{"compound": "tetragonal ZrO2", "system": "(100) facet, film thickness 5.4 Å", "method": "PBE", "theoretical band gap Eg [eV]": 2.60, "measured": "bulk ZrO2 (tetragonal, P42/nmc): band gap 5.8 eV"}
{"compound": "HfSTe", "space_group": "P3m1, trigonal", "system": "two-dimensional crystal, 1 ML", "method": "PBE+D3(BJ)", "E_f [eV atom⁻¹]": -1.13}